| Crystal | Symmetry | Functional | Cohesive energy by the RPA [eV per atom] |
|---|---|---|---|
| monoclinic Fe2Co5 | C2/m | the RPA on formation and cohesion (on r²SCAN's orbitals) | 4.26 |
| FeB-type TiSi | Pnma | the RPA on formation and cohesion (on r²SCAN's orbitals) | 5.22 |
| irarsite (IrAsS) | P213 | the RPA on formation and cohesion (on r²SCAN's orbitals) | 4.95 |
| orthorhombic Ni3Sn | Pmmn | the RPA on formation and cohesion (on r²SCAN's orbitals) | 4.22 |
| orthorhombic Zr2TiN | Immm | the RPA on formation and cohesion (on r²SCAN's orbitals) | 6.28 |
| tetragonal ordered In0.5Al0.5Bi | I-42d | the RPA on formation and cohesion (on r²SCAN's orbitals) | 2.70 |